First-principles data

[optB88-vdW] delta-AuSn [P6_3/mmc]: θD from elastic constants = 152.2 K
[PBEsol+DMFT] CoPt5Zn4 [P4/mmm], +0.5% biaxial strain in the (001) plane: maximum dynamically screened moment of a d shell in the paramagnetic state = 1.861 μ_B, largest equal-time local magnetic moment of any d shell = 1.997 μ_B
[HSE06] Nb2MnIr2NiAl2 [P-4m2]: calculated E_gap = 0.00 eV
[HSE06] TlPbGeO3F [P-6m2], at 10 GPa: V/N = 17.3 Å³/atom
[rVV10] PdNb2Se6 [C2/m], -1.5% biaxial strain in the (100) plane: electronic density of states near the Fermi level (within about 0.2 eV) = 0.209 states/eV per atom, elastic strain energy = 3.166 meV/atom, direction-averaged in-plane stress σip (positive for tension) = -1.457 GPa
[SevenNet-l3i5 (machine-learned potential)] Sn6Ge5Si [P3m1], (0001) in-plane biaxial strain of -2.4%: elastic strain energy = 7.469 meV/atom, direction-averaged in-plane stress σip (positive for tension) = -1.718 GPa
[PBEsol] LaAuS2 [Pc]: ΔEf = -1.33 eV atom⁻¹
[TPSS] CaLaPt2Ni6B2 [P6/mmm] (remark: doubtful: it includes the strain energy of another functional's geometry): ΔEf = -0.50 eV atom⁻¹
[PBEsol] brookite TiO2: E_onset (α = 10 μm⁻¹) = 2.953 eV, power reflection coefficient at 589 nm = 25.17 %, RI at 589 nm = 3.013, extinction coefficient k at 589 nm = 0.000, RI at 193 nm = 2.263, extinction coefficient k at 193 nm = 1.108; vs lab value: refractive index 2.7 (brookite)
[r2SCAN] SrCa3Au4 [P3m1]: electronic density of states near the Fermi level (within about 0.2 eV) = 0.435 states/eV per atom, VRH shear modulus G = 6.80 GPa, polycrystalline Young's modulus (Hill) = 19.03 GPa, C11 = 61.95 GPa, C12 = 49.33 GPa, C13 = 18.74 GPa
[SCAN] HfZr4C4P [I4/mmm]: electronic density of states near the Fermi level (within about 0.2 eV) = 0.183 states/eV per atom
[HSE06] BaScRhO6 [P-31c], -2% biaxial strain in the (0001) plane: largest atomic spin magnetic moment = 1.176 μ_B